InAl2N3 in Cc, -1.5% biaxial strain in the (010) plane by PBEsol → calculated band gap 2.1 eV
hexagonal Cl3In2Mn2N3 in P-6m2 by PBEsol → net magnetic moment 0.7 μB per atom
tetragonal Mo4Ru in I4/mmm, at 3 GPa by PBE → density of states within about 0.2 eV of the Fermi level 0.856 states/eV per atom
orthorhombic Ni6O16Sr4Te in Fmm2 by r2SCAN → net magnetic moment 0.0 μB per atom
tetragonal GaInN2 in P-4m2, +1% biaxial strain in the (001) plane by PET-OMAD-S (machine-learned potential) → volume 13 Å³ per atom
hexagonal ReSSe in P-6m2 by PBE+D3(BJ) → volume 18 Å³ per atom
rhombohedral Mg2O6SiSn in R3 by SevenNet-0 (machine-learned potential) → bulk modulus 158 GPa
orthorhombic As3Cr4Na4P in Pmm2 by PBEsol → net magnetic moment 0.7 μB per atom